DFT results

1. tetragonal dimanganese boride (#140), vanadium dopant on a manganese site, substitution level 1/16: LDA near-Fermi-level density of states (DOS, window half-width ≈ 0.4 eV) 0.949 states/eV per atom